Calculated properties

Within hybrid DFT (HSE06), As on N's site next to Fe on Ga's site in wurtzite GaN [P63mc] (charge +1, spin 2, about C3v symmetry, nucleus: Ga with 4 N at 1.94 to 2.00 Å, 4.66 Å from the atom with the most spin) (remark: may be spin-contaminated; the isotropic part lacks core polarization) is found to have a smallest-magnitude principal value of the ⁶⁹Ga hyperfine tensor of 1.02 MHz, a gallium-69 hyperfine parameter along the principal axis of second-strongest coupling of 1.02 MHz and a principal value of A(⁶⁹Ga) with the greatest magnitude of 2.80 MHz.